First-principles data

Q: What does r²SCAN+U give for trigonal NaNiFeF6 (P-31c)?
A: The Néel temperature T_N is 3.9 K, the mean-field transition temperature T_MF is 6.7 K, the Θ_CW is 3.6 K, the energy span of the magnon dispersion is 2.3 meV, the maximum magnon velocity is 0.10 km/s and the velocity of the slowest spin waves is 0.07 km/s.